Simulation summary

IrPtCoAl3 in P4mm, +1.6% uniaxial strain along [100], other dimensions held | DFT (LDA) | density of states within about 0.2 eV of the Fermi energy: 0.404 states/eV per atom
LaIr<sub>3</sub>Ge<sub>2</sub> in P6/mmm, hexagonal, uniaxial strain ∥ [1-100]: -1.5% | DFT (r2SCAN) | lowest optical-branch frequency at the BZ center (negative for an imaginary mode): 49.45 cm-1
PtPdTe<sub>2</sub>S<sub>2</sub> in Pm, monoclinic, under biaxial strain of +0.8% in the (001) plane | rev-vdW-DF2 | density of states within about 0.2 eV of the Fermi energy: 0.371 states/eV per atom | E<sub>strained</sub> − E<sub>unstrained</sub>: 0.865 meV/atom | average in-plane stress (tensile positive): 0.859 GPa
Mg<sub>2</sub>HgZn<sub>3</sub>Te<sub>6</sub> in P3m1, trigonal | DFT (PBEsol) | volume per atom: 30.8 A^3/atom